Within transition-state theory on rev-vdW-DF2//r2SCAN+rVV10, methoxo(methyl)bis(methylcyclopentadienyl)hafnium adsorbed on a full inhibitor layer of trimethoxy(propyl)silane (bound by Si(nPr)(OMe)3 → SiC6H15O3* + ½ H2; 1.9 per nm²) on clean Ru(0001) surface (surface cell area 1.57 nm², p = 10 Pa) (remark: not checked against measurements; with estimated vibrations) is found to have a lg θ_eq for molecular adsorption at 250 °C, with no reactions considered of -9.3. the gas-phase ligand exchange Pt(MeCp)(CH3)3 + BCl3 → Pt(MeCp)(CH3)2Cl + BCl2CH3 was studied in transition-state theory with Eckart tunneling on PBE0-D3(BJ)//ωB97X-D3(BJ) (remark: not checked against measurements; part of the path wasn't followed, so the barrier may be higher), where its base-10 logarithm of the limiting high-pressure rate constant k_∞ in cm³ molecule⁻¹ s⁻¹ at 100 °C equals -25.8, its base-10 logarithm of the limiting high-pressure rate constant k_∞ in cm³ molecule⁻¹ s⁻¹ at 200 °C equals -23.8, its base-10 logarithm of the limiting high-pressure rate constant k_∞ in cm³ molecule⁻¹ s⁻¹ at 300 °C equals -22.4 and its base-10 logarithm of the limiting high-pressure rate constant k_∞ in cm³ molecule⁻¹ s⁻¹ at 400 °C equals -21.4. A W atom (bonded to 8 W at 2.55 to 3.27 Å and 2 Hf at 2.80 to 3.18 Å; in the electrode's outer plane that the polarization points towards) in a stack of orthorhombic Hf₀.₅Zr₀.₅O₂ capacitor with W(001) electrodes was studied in LAK ΔSCF on r2SCAN geometries (remark: atoms' shifts narrowly missed their lab check; one small model of the interface), where its W 4f7/2 binding energy relative to the Fermi level, calibrated to one measured line equals 30.63 eV and its W 4f binding energy shift relative to the average peak position in the electrode interior equals -0.37 eV. polar orthorhombic (space group No. 29) ZrO₂ co-substituted with Gd (6.25% of cation sites) and Ti (3.12% of cation sites) plus compensating O-site vacancies (1.56% of O sites) (zero pressure, one Zr₂₉Gd₂TiO₆₃ SQS) was studied in r2SCAN (remark: not checked against measurements), where its tr(ε_∞)/3 equals 5.00. Within LDA on r2SCAN+rVV10 geometries, the 180° domain wall on (110) in polar orthorhombic (Pca21) HfO₂ (with the tetragonal pattern reversed and the polar layers in register) (remark: not checked against measurements; the true top may be higher) is found to have an activation energy for concerted one-step motion of the full wall with oxygen crossing the cation plane of 51.3 mJ/m². Within PBE0-D3(BJ) on r2SCAN+rVV10 geometries, the reaction Si-O + H2O → Si-OH + H-O of one molecule with one Si-O bond in a-Si₂N₂O (site selected as typical, Si–O distance 1.64 Å, first shell of 1 O and 3 N for the attacked Si and 2 Si for the leaving O, Si–O–Si = 114°) (remark: barely checked against measurements; a learned potential made the glass; other bonds change too; probably about 0.2 eV too low, to judge by coupled cluster on molecules; includes the molecule's move from another atom, where it may react more easily; the attacked bond doesn't fully break) is found to have an energy barrier relative to the most stable pre-reaction complex at the bond of 2.16 eV. Within PBEsol ΔSCF on r2SCAN+rVV10 geometries, a C atom (in C8H25HfN4; bonded to 3 H and N; one of 8 alike) of reacted Hf(NMe2)4 (turned into C8H25HfN4 (with H from the slab, on O)) on 4H-SiC(0001) with each outermost Si capped by one OH (surface coverage 1.02 nm⁻²) (remark: its lab check passed, but had no case like this; an idealized termination; other products may be lower) is found to have a BE(C 1s) relative to E_vac of the surface prior to adsorption (single-line experimental calibration) of 290.45 eV and a C 1s BE shift from the substrate signal of 2.59 eV. Within CCSD(T)//ωB97X-D3(BJ), the gas-phase ion-pair formation e⁻ + AlFBr → AlBr⁺ + F⁻ + e⁻ (remark: not checked against measurements) is found to have a thermodynamic threshold (T = 0 K) of 10.38 eV. Within ωB97X-D3(BJ), the gas-phase abstraction Hf(CH3O)4 + H → Hf(CH3O)3(HCHO) + H2 is found to have a ΔS_rxn at 298 K and 1 bar of 53.4 J/(mol K) and a ΣZPE(products) − ΣZPE(reactants) of -12.1 kJ/mol. Within B2GP-PLYP-D3(BJ)//ωB97X-D3(BJ), the fragmentation of an isolated IrI(CO) molecule into IrI⁻ and CO upon electron attachment (remark: not checked against measurements; a ground state's spin is unsure) is found to have a thermodynamic threshold (T = 0 K) of 0.60 eV. Within rev-vdW-DF2, Cu substituting for one Sc atom at a depth of 0.2 Å in Al/Sc-terminated Al₃Sc(111) is found to have a height h of Cu above the top atoms of the bare surface of -0.42 Å, a deviation of the copper atom from the regular lattice position of 0.53 Å, a shortest d(Cu–Al) of 2.56 Å, a Bader charge on Cu of -1.00 e and a max. host atom displacement of 0.13 Å. A Cl atom (in AlCl; bonded to Al) of reacted AlCl3 (split into AlCl (on W) and 2 × Cl (on W)) on bare W(110) (coverage 0.88 per nm²) was studied in RPBE ΔSCF on r2SCAN+rVV10 geometries (remark: not checked against measurements; other products may be lower; a charge-transfer final state, so the main line may lie higher), where its ΔE_B(Cl 2p3/2) relative to Al-bonded Cl in AlCl₃ gas with the surface's pre-adsorption work function added equals -2.89 eV. Within B2GP-PLYP-D3(BJ)//ωB97X-D3(BJ), gaseous (CF3)2CO (name: hexafluoroacetone) (remark: not checked against measurements) is found to have a VEA of 0.51 eV and a vertical detachment energy (VDE) of the anion of 2.07 eV. P42/nmc tetragonal Hf₀.₇₅Zr₀.₂₅O₂, Ba on 3.12% of cation sites, compensating O vacancies on 1.56% of O sites (zero pressure, one Hf₂₃Zr₈BaO₆₃ SQS) was studied in PBEsol (remark: not checked against measurements; the tetragonal cell is distorted, and is tetragonal only on average), where its tr(ε_∞)/3 equals 5.25. An O atom (bonded to 2 In and 1 Ga; to 3 In and 1 Ga without the defect; 1.77 Å from the defect) at an O vacancy (charge +2; the missing O was bonded to 3 In and 1 Ga; nearest metals In at 2.1 Å, Ga at 2.1 Å, In at 2.4 Å, In at 2.7 Å and Ga at 3.1 Å) in amorphous indium gallium oxide with an atomic In:Ga ratio of 2:1 was studied in LAK on r2SCAN geometries (remark: such values missed their lab check; a learned potential made the glass), where its ¹⁷O quadrupole coupling constant (C_Q) equals 4.54 MHz. Within r2SCAN+rVV10, P42/nmc tetragonal HfO₂, Pb on 9.38% of cation sites, compensating O vacancies on 4.69% of O sites (zero pressure, one Hf₂₉Pb₃O₆₁ SQS) (remark: the tetragonal cell is distorted, and is tetragonal only on average) is found to have an average Bader charge of Pb of 1.40 e, an average Bader charge of Hf of 2.73 e and an average Bader charge of O of -1.36 e. Within r2SCAN+rVV10, tetragonal (P42/nmc) Hf0.5Zr0.5O2 with Al on 3.12% of the cation sites and Ta on 3.12% of the cation sites (stress-free, one quasi-random Hf15Zr15AlTaO64 cell) (remark: the cell is held, and may deform if free) is found to have an effective polar phonon wavenumber of 183 cm⁻¹. Within CCSD(T)//ωB97X-D3(BJ), the gas-phase dissociative electron attachment e⁻ + GaMe2(OH) → GaMe(OH) + CH3⁻ (remark: not checked against measurements) is found to have a thermodynamic threshold (T = 0 K) of 3.16 eV. Within r2SCAN+rVV10, a short-circuited metal-insulator-metal stack (metal: Al(111), insulator: wurtzite Al₀.₆₇Sc₀.₃₃N(0001)) (8 cation planes thick, ordered alloy with zigzag chains of the rarer cation, fcc Al strained to fit the film, abrupt single-domain model, with 1 N removed and 1 O added for each outermost cation at its top interface, polarized away from the top interface, planes counted from the interface that the polarization points away from) (remark: not checked against measurements) is found to have a plane-resolved DOS at E = E_F in cation plane no. 7 of 0.0066 per eV per cation and a plane-resolved DOS at E = E_F in cation plane no. 8 of 0.048 per eV per cation. the OH⁻ + BF fragmentation channel in DEA to gaseous BF(OH) was studied in ωB97M-V//ωB97X-D3(BJ) (remark: not checked against measurements), where its thermodynamic threshold (T = 0 K) equals 2.20 eV. An O atom (bonded to 1 In and 2 Ga; 2.78 Å from the defect) at interstitial H (charge -1; as H on metal; nearest metals Ga at 1.5 Å and In at 3.3 Å) in a-InGaZnO₄ (low density, 4.75 g/cc) was studied in HSE06 on r2SCAN geometries (remark: such values missed their lab check; a learned potential made the glass; usually not the lowest form at this charge), where its ¹⁷O quadrupole coupling constant (C_Q) equals 5.51 MHz. Within r2SCAN+rVV10, layered hexagonal (held flat) AlN with In on 16.7% of the cation sites (clamped to the wurtzite phase's (0001) plane at +3% biaxial strain, one quasi-random Al40In8N48 cell) is found to have a volume/cation of 20.63 Å^3, a c/a axial ratio of 1.366 and an average in-plane normal stress, (σ_1 + σ_2)/2, tension positive of -12.3 GPa. orthorhombic Rh₄Pb₅ (Fmmm) (r2SCAN-relaxed structure, a < b < c) was studied in PBEsol, where its v_F (Fermi-surface average) equals 4.33 ×10⁵ m/s. A surface Mg atom (bonded to 5 O, and to N of the adsorbate; 0.1 Å above the adsorbate-free surface's top heavy atom; one of 3 alike) beside intact adsorbed Zr(NEtMe)4 on bare MgO(100) (coverage 0.71 per nm²) was studied in r2SCAN+rVV10, where its minimum bond distance r_min(Mg–O) equals 2.07 Å, its largest bond length d(Mg–O) equals 2.20 Å and its length of the Mg-N bond to the adsorbed species equals 2.47 Å.